theta-CuGa2 [P4/mmm, no. 123], (001)-plane biaxial strain: +4.5% by LDA => lattice constant a 2.915 Å, lattice constant c 5.499 Å, density 7.212 g/cm³, mean distance to the nearest neighbour 2.503 Å, shortest distance from Ga to its first shell of neighbours 2.476 Å, longest distance from Ga to its first shell of neighbours 2.915 Å; vs lab value: unstrained CuGa2 (tetragonal, P4/mmm): a = 2.83, c = 5.84 Å (3-atom cell)
KLaTi2O6 [P4/mmm], P4/mmm order with 67% unlike pairs by LDA => lattice constant a 3.866 Å, lattice constant c 7.687 Å, density 5.345 g/cm³, mean distance to the nearest neighbour 2.082 Å